formula, symmetry, case, functional, strain component in the direction normal to (0001) [%]
hexagonal ZnS, P63mc, -1% isotropic strain within the (0001) plane, DFT-PBEsol, 0.663
rhombohedral ordered Sn0.125Si0.375Ge0.5, R3m, -1.5% isotropic strain within the (0001) plane, DFT-PBE, 0.664